When a neutral V_Br center (next to 3 Cd) in rhombohedral CdMnBr4 [R-3m] (24-atom cell) is calculated with PBEsol+SOC (remark: doubtful: the moment doesn't fit the electron count, so bands are partly filled on this k-mesh), the total spin magnetic moment of the cell is 20.55 μ_B, the largest local spin magnetic moment μ_spin is 4.424 μ_B and the largest orbital moment magnitude on any atom is 0.010 μ_B.
When a N_O center (site 4 of 5) in triclinic LiC2H3O5 [P1] (1 in 20) is calculated with DFT-PBEsol, the total spin magnetic moment of the cell is 1 μ_B and the largest local spin magnetic moment μ_spin is 0.152 μ_B.
We ran DFT-r2SCAN on a Sc_Ti center in ilmenite-type NiTiO3 (1 in 8) (remark: not the ground state) and found that its total spin magnetic moment of the cell is 15 μ_B and its largest local spin magnetic moment μ_spin is 1.643 μ_B.
When a Ba_La center in infinite-layer LaNiO2 (1 in 8) is calculated with DFT-PBEsol (remark: doubtful), the total spin magnetic moment of the cell is 1.816 μ_B and the largest local spin magnetic moment μ_spin is 0.203 μ_B.
We ran PBEsol+SOC on Te substituting for Se in perovskite CuSeO3 [Pnma] (25% Te) and found that its total spin magnetic moment of the cell is 3.986 μ_B, its largest local spin magnetic moment μ_spin is 0.580 μ_B and its largest orbital moment magnitude on any atom is 0.059 μ_B.
We ran DFT-r2SCAN on a Si_As center in xenotime-type ScAsO4 (16.7% Si) and found that its total spin magnetic moment of the cell is 1 μ_B and its largest local spin magnetic moment μ_spin is 0.191 μ_B.
When a Cr_Si center in Zn2SiO4 phase II (1 in 4) is calculated with r2SCAN+rVV10, the total spin magnetic moment of the cell is 2 μ_B and the largest local spin magnetic moment μ_spin is 1.612 μ_B.
We ran DFT (LDA) on a neutral F interstitial in CsScHgF6 [P312] (27-atom cell) and found that its total spin magnetic moment of the cell is 0.999 μ_B and its largest local spin magnetic moment μ_spin is 0.213 μ_B.
When O substituting for F in PrSF [P4/nmm] (12.5% O) is calculated with DFT-PBEsol, the total spin magnetic moment of the cell is 15 μ_B and the largest local spin magnetic moment μ_spin is 1.848 μ_B.
We ran r2SCAN+D3(BJ) on a neutral O_i center in tetragonal W4MoO12 [I4/mmm] (34-atom cell) (remark: doubtful) and found that its total spin magnetic moment of the cell is 3 μ_B.
We ran DFT-r2SCAN on a S_O center in tetragonal Cs4RuO4 [I4/m] (1 in 16) (remark: not the ground state) and found that its total spin magnetic moment of the cell is 8 μ_B and its largest local spin magnetic moment μ_spin is 1.159 μ_B.
When a neutral V_Mg center in monoclinic ordered MgIn0.5Al1.5O4 [C2/m] (28-atom cell) is calculated with SCAN, the total spin magnetic moment of the cell is 2 μ_B and the largest local spin magnetic moment μ_spin is 0.478 μ_B.
We ran r2SCAN+rVV10 on a neutral V_Cd center in monoclinic Rb2Cd2OSe2 [C2/m] (28-atom cell) (remark: doubtful: the moment doesn't fit the electron count, so bands are partly filled on this k-mesh) and found that its total spin magnetic moment of the cell is 1.326 μ_B and its largest local spin magnetic moment μ_spin is 0.780 μ_B.
We ran MVS on an As_Ti center in geikielite (MgTiO3) [R-3] (1 in 8) and found that its total spin magnetic moment of the cell is 1.001 μ_B and its largest local spin magnetic moment μ_spin is 0.282 μ_B.
We ran DFT-HSE06 on a neutral V_Ni center (next to 3 Co, 4 Fe, 3 Ni and 2 Pt) in monoclinic Fe3Co2Pt3Ni4 [Pm] (24-atom cell) (remark: doubtful: the cells may be in different spin or electronic states, so their differences needn't come from the stated change) and found that its total spin magnetic moment of the cell is 36.27 μ_B.
When a neutral V_Ba center in trigonal Ba2Sr7 [P-31m] (27-atom cell) is calculated with r2SCAN+D4 (remark: doubtful: the moment doesn't fit the electron count, so bands are partly filled on this k-mesh), the total spin magnetic moment of the cell is 8.414 μ_B and the largest local spin magnetic moment μ_spin is 0.397 μ_B.
We ran r2SCAN+D3(BJ)-ATM on a neutral Rb vacancy in RbK2I3 [P-3m1] (24-atom cell) and found that its total spin magnetic moment of the cell is 0.916 μ_B and its largest local spin magnetic moment μ_spin is 0.115 μ_B.
When a N_O center (site 4 of 6) in monoclinic CdZn2O3 [Pm] (4.17% N) is calculated with DFT-r2SCAN, the total spin magnetic moment of the cell is 1 μ_B and the largest local spin magnetic moment μ_spin is 0.592 μ_B.
When F substituting for O (site 3 of 5) in Gd3TaO7 [C2221] (1 in 28) is calculated with DFT-r2SCAN, the total spin magnetic moment of the cell is 83 μ_B and the largest local spin magnetic moment μ_spin is 6.914 μ_B.
When a N_O center (site 3 of 3) in orthorhombic Ca3ZnO4 [Pmn21] (1 in 16) is calculated with r2SCAN+D4, the total spin magnetic moment of the cell is 1 μ_B and the largest local spin magnetic moment μ_spin is 0.693 μ_B.
When a neutral V_Lu center in triclinic LuWO4Cl [P-1] (42-atom cell) is calculated with DFT-r2SCAN, the total spin magnetic moment of the cell is 1.001 μ_B and the largest local spin magnetic moment μ_spin is 0.423 μ_B.
When triclinic Cs3Li3Fe3AsS5 [P-1] (close pair) is calculated with r2SCAN+rVV10, the total spin magnetic moment of the cell is 22 μ_B and the largest local spin magnetic moment μ_spin is 3.394 μ_B.
When a neutral V_O center (site 4 of 4) in monoclinic BaNpP2O8 [C2/c] (48-atom cell) is calculated with DFT-r2SCAN, the total spin magnetic moment of the cell is 12 μ_B and the largest local spin magnetic moment μ_spin is 3.066 μ_B.
When a neutral Cu_i center in hexagonal BeY3CrS7 [P63] (24-atom cell) is calculated with r2SCAN+rVV10 (remark: not the ground state), the total spin magnetic moment of the cell is 7 μ_B and the largest local spin magnetic moment μ_spin is 3.058 μ_B.
When a S_N center (site 2 of 2) in orthorhombic MgCN2 [Pnma] (1 in 16) is calculated with optB88-vdW, the total spin magnetic moment of the cell is 1 μ_B and the largest local spin magnetic moment μ_spin is 0.232 μ_B.
When a Pd_Ta center in perovskite KTaO3 (1 in 7) is calculated with DFT-r2SCAN, the total spin magnetic moment of the cell is 1 μ_B and the largest local spin magnetic moment μ_spin is 0.054 μ_B.
We ran DFT-r2SCAN on a Ge_As center (site 1 of 2) in rhombohedral Al7P5As2 [R3m] (1 in 8) (remark: doubtful: the moment doesn't fit the electron count, so bands are partly filled on this k-mesh) and found that its total spin magnetic moment of the cell is 0.556 μ_B and its largest local spin magnetic moment μ_spin is 0.129 μ_B.
When P substituting for Si in Sr3VSi2O8 [P-3m1] (1 in 6) is calculated with DFT-r2SCAN (remark: doubtful), the total spin magnetic moment of the cell is 9.926 μ_B.
When a neutral V_Fe center (site 2 of 2) in triclinic ZnFePO5 [P-1] (32-atom cell) is calculated with DFT-PBEsol, the total spin magnetic moment of the cell is 4 μ_B and the largest local spin magnetic moment μ_spin is 2.947 μ_B.
When a Cd_Tl center in trigonal TlGeVCl6 [P312] (16.7% Cd) is calculated with DFT-r2SCAN, the total spin magnetic moment of the cell is 13 μ_B and the largest local spin magnetic moment μ_spin is 1.968 μ_B.
When a neutral V_Rb center (site 1 of 3) in monoclinic ordered Cs0.5Rb1.5CdSn [Pm] (32-atom cell) is calculated with vdW-DF-C09 (remark: doubtful: the moment doesn't fit the electron count, so bands are partly filled on this k-mesh), the total spin magnetic moment of the cell is 0.679 μ_B and the largest local spin magnetic moment μ_spin is 0.234 μ_B.
When a neutral In vacancy (site 3 of 4) in In4S3Se3 [Cm] (30-atom cell) is calculated with DFT-PBEsol, the total spin magnetic moment of the cell is 1 μ_B and the largest local spin magnetic moment μ_spin is 0.340 μ_B.